First-principles data

* bare W(110), C atom (bonded to 3 H and O) of intact adsorbed SiMe3(OMe), coverage 0.88 per nm²: r²SCAN ΔSCF on r²SCAN+rVV10 geometries (remark: not checked against measurements) core-level C 1s binding-energy shift (relative to C bonded to 3 H and O in gaseous SiMe3(OMe), after adding the adsorbate-free surface's work function) -0.80 eV, initial-state part of the C 1s shift (relative to C bonded to 3 H and O in gaseous SiMe3(OMe), after adding the adsorbate-free surface's work function) 1.93 eV, final-state (screening) part of the C 1s shift (relative to C bonded to 3 H and O in gaseous SiMe3(OMe), after adding the adsorbate-free surface's work function) -2.73 eV
* F-terminated α-Al2O3(0001) (10.2 F/nm²), ligand transfer F* + Hacac → acac* + HF, which hands acac to a top Al atom (originally bonded to 2 O and 2 F), periodic surface cell, 1.37 nm² in area: transition-state theory on r²SCAN+rVV10 (remark: this method missed its lab check on barriers; the starting site has a lower form) log10 of the rate constant of crossing the barrier in s⁻¹ (from the adsorbed state, 150 °C) 4.9, log10 of the rate constant of crossing the barrier in s⁻¹ (from the adsorbed state, 250 °C) 6.3, log10 of the rate constant of crossing the barrier in s⁻¹ (from the adsorbed state, 350 °C) 7.3
* gas-phase reaction PhMe → cyclo[C(CH2)CHCHCHCHCH] + H: a collision-limit estimate on CCSD(T)//PBE0-D3(BJ) with Lindemann falloff (remark: not checked against measurements) log10 of an upper bound on the rate constant in s⁻¹ (300 °C, in 100 Pa of N2) -18.1
* a-HfO2 (F coverage: 6.7 nm⁻²), reaction aniline → NHPh* + H* (by N-H scission), lateral cell area 1.19 nm², under 10 Pa of gas: transition-state theory on optB88-vdW//r²SCAN+rVV10 (remark: r2SCAN+rVV10 missed its lab check on sticking probabilities; one patch of a glass that a learned potential made; the slab has a lower form; with estimated vibrations) log10 of the reverse rate constant in s⁻¹ (250 °C) 12.0
* Cu in Fm-3m, free-standing 1.07 nm thick (100) film, 6 atomic layers, with 7.8 H atoms/nm² adsorbed in an ordered layer on the top face: r2SCAN (remark: this method missed its lab check on elements' work functions) work function (mean of the top and bottom faces) 4.54 eV
* single gas-phase pair of neutral Kr and Bi atoms, collision: head-on, energy: CM frame, electronic state: lowest found: scalar-relativistic Hartree-Fock (remark: not checked against measurements) distance of closest approach (at 300 eV) 0.988 Å, distance of closest approach (at 1000 eV) 0.729 Å, distance of closest approach (at 3000 eV) 0.527 Å
* CH2CHCH2-covered Si-terminated CoSi2(111), slab area 1.12 × 10⁻¹⁴ cm² per cell: RPBE//rev-vdW-DF2 (remark: not checked against measurements) mean formation energy per adsorbate (0.9 per nm², against CH4(g) and H2(g)) 3.50 eV, mean formation energy per adsorbate (1.8 per nm², against CH4(g) and H2(g)) 3.56 eV, mean formation energy per adsorbate (2.7 per nm², against CH4(g) and H2(g)) 3.66 eV, mean formation energy per adsorbate (3.6 per nm², against CH4(g) and H2(g)) 3.80 eV
* 4-layer WSe2 with AbA BcB CbC AcA stacking, sites labeled bottom to top, uppercase for anions and lowercase for cations: HSE06-D3(BJ) on r²SCAN+rVV10 geometries (remark: not checked against measurements) electrostatic potential step (vacuum above minus below) -0.1 mV, out-of-plane 2D polarization (positive upward) -0.001 pC/m
* amorphous In-Ga-Zn oxide (In:Ga:Zn = 5:1:3), Zn atom (bonded to 4 O at 1.89 to 2.06 Å), defect-free, quenched sample 3: r2SCAN (remark: such values missed their lab check; a learned potential made the glass) quadrupole coupling C_Q of ⁶⁷Zn 23.5 MHz, field-gradient asymmetry η 0.48
* tetragonal (P42/nmc) ZrO2 doped with 6.25 at.% Si (cation basis), 0% biaxial strain relative to the polar phase's (111) plane, lowest-energy orientation for this phase, one Zr30Si2O64 SQS cell: LDA (remark: not checked against measurements) shortest edge of the pseudocubic cell 5.013 Å, middle edge of the pseudocubic cell 5.035 Å, longest edge of the pseudocubic cell 5.122 Å
* single gas-phase pair of neutral Ne and Nb atoms, collision: head-on, energy: CM frame, electronic state: lowest found: scalar-relativistic MP2 (remark: not checked against measurements) distance of closest approach (at 1000 eV) 0.4706 Å, distance of closest approach (at 3000 eV) 0.3072 Å
* low-density a-InGaZnO4 (ρ = 4.75 g/cm³), O atom (bonded to 3 In; 3.05 Å from the defect) at an O vacancy holding one H (charge +1; as H on metal; the missing O was bonded to 3 In; nearest metals In at 2.0 Å, In at 2.2 Å, In at 2.3 Å, Ga at 3.2 Å and Zn at 3.6 Å): HSE06 on r²SCAN geometries (remark: such values missed their lab check; a learned potential made the glass) quadrupole coupling C_Q of ¹⁷O 6.08 MHz